HfNiRhAl (F-43m)
functional: r²SCAN
atomic volume: 14.7 A^3/atom

sodium lead niobium selenide Na3Pb2NbSe6 (C2/m)
functional: r2SCAN+rVV10
mean Bader basin volume V_Bader of Na: 9.7 Å3
mean Bader basin volume V_Bader of Pb: 24.4 Å3
mean Bader basin volume V_Bader of Nb: 13.8 Å3
mean Bader basin volume V_Bader of Se: 35.1 Å3

FeRh4Zn2Sn (P4/mmm)
functional: r²SCAN
atomic volume: 14.1 A^3/atom

Ba4IrGa3 (Pmm2)
functional: r²SCAN
ε″ (interband, 3 eV): 8.3
ε″ (interband, 5 eV): 4.9